Q: What does DFT-r2SCAN give for the (110) face of cubic SrYPd₆B in F4̄3m, #216?
A: The E_vac − EF is 3.73 eV.

Task: estimate the r2SCAN+D4 result for BiSbO3 in P4/nmm.
Answer: magnetization M 0.00 Bohr magnetons per atom